Simulation summary

| Crystal | Symmetry | Case | Method | Remark | Result |
|---|---|---|---|---|---|
| HfO<sub>2</sub> | Pca2<sub>1</sub>, No. 29 | electrons | PBEsol on HSE06 bands+SOC | - | m*<sub>cond</sub> ∥ a at room temperature 2.8 m₀; conductivity effective mass along b at room temperature 2.8 m₀; c-axis conductivity mass at room temperature 1.4 m₀ |
| As<sub>2</sub>Se<sub>2</sub>S | R-3m, No. 166 | - | r2SCAN+SOC | The undoped crystal's own electrons and holes change the coefficient by 10 μV/K or more up to 10¹⁸ per cm³ at 600 K and up to 10¹⁹ at 900 K, and the second set's often at heavier doping and lower temperature too. Those values hang on the gap, and on giving electrons and holes the same relaxation time. r2SCAN usually makes a gap too narrow. HSE06 gives these bands a gap of 0.80 eV | intrinsic S at room temperature -330 μV/K; intrinsic S at 600 K -101 μV/K; intrinsic S at 900 K -61 μV/K |
| ZrSeS<sub>2</sub> | P2<sub>1</sub>/m, No. 11 | - | r2SCAN+rVV10 | - | average phonon frequency of the Zr atoms 189 cm⁻¹; average phonon frequency of the Se atoms 165 cm⁻¹; average phonon frequency of the S atoms 246 cm⁻¹ |
| Ag<sub>2</sub>PbGeS<sub>4</sub> | Ama2, No. 40 | - | r2SCAN meta-GGA | - | average phonon frequency of the Ag atoms 68 cm⁻¹; average phonon frequency of the Pb atoms 50 cm⁻¹; average phonon frequency of the Ge atoms 206 cm⁻¹; average phonon frequency of the S atoms 231 cm⁻¹ |